{"compound": "CrB-type ScSi", "space_group": "Cmcm", "system": "neutral Si vacancy, at the Si-rich extreme", "method": "DFT-r2SCAN", "formation energy before relaxation [eV]": 2.69}